{"formula": "InGaZnO4 (R3m) with Ge on 25% of the Zn sites (3.1×10²¹ cm⁻³)", "case": "crystal with Ga and Zn in separate layers, periodic array of neutral dopants, at the undoped r2SCAN lattice, site symmetry m, no spin-orbit coupling", "xc": "HSE06 on r2SCAN geometries", "remark": "not checked against measurements; the host is distorted throughout the cell; the valence band edge is ill-defined", "computed Ge s gap-level centroid, E − E_VBM [eV]": 2.08, "computed lowest energy of the Ge-derived s level in the gap, relative to the valence band maximum [eV]": 1.97, "computed top of the germanium s level in the band gap relative to the valence band maximum [eV]": 2.20, "percentage occupation of the Ge s level in the gap [%]": 100, "share on Ge of the Ge s level in the gap [%]": 35}